{"formula": "GeSb2S4", "sg": "R3m", "case": "+1% uniaxial strain along [0001], other dimensions held", "xc": "LDA", "remark": "doubtful: the gap is so narrow that the bands may be inverted", "average electron effective mass [m₀]": 0.17}
{"formula": "α-Si3N4", "sg": "P31c, no. 159", "lab value": "Si3N4 (amorphous): electron mass = 0.5 m_e (film, approximate value)", "xc": "PBEsol", "average electron effective mass [m₀]": 0.70}
{"formula": "SnCd4S4Se", "sg": "I-4m2", "xc": "PBE", "average electron effective mass [m₀]": 0.20}
{"formula": "In2GaAlS6", "sg": "R3", "xc": "PBE", "average electron effective mass [m₀]": 0.09}
{"formula": "Ga3PAs2", "sg": "P3m1, no. 156", "xc": "PBE", "average electron effective mass [m₀]": 0.04}
{"formula": "ordered W0.25Mo0.75S2", "sg": "Pmm2, no. 25", "xc": "GFN1-xTB (tight binding)", "remark": "doubtful: it relaxed to a cell whose proportions differ from the given one's by over 8%", "average electron effective mass [m₀]": 0.83}
{"formula": "AlGaS3", "sg": "Pmn2_1, no. 31", "xc": "r2SCAN", "average electron effective mass [m₀]": 0.37}
{"formula": "NbLaPb2O6", "sg": "Fm-3m, no. 225", "xc": "PBE", "average electron effective mass [m₀]": 0.28}
{"formula": "TaGaSr2O6", "sg": "I4/m, no. 87", "case": "+1% biaxial strain parallel to (001)", "xc": "mBJ", "average electron effective mass [m₀]": 1.67}
{"formula": "Ge5SiN8", "sg": "I-4", "xc": "PBEsol", "average electron effective mass [m₀]": 0.25}
{"formula": "MoO3", "case": "two-dimensional structure, ε_biax = +0.75% in plane", "xc": "GLLB-SC", "average electron effective mass [m₀]": 0.75}
{"formula": "La2ScAl3O9", "sg": "P-3m1", "case": "on the lattice of La2YAl3O9", "xc": "r2SCAN+rVV10", "average electron effective mass [m₀]": 0.90}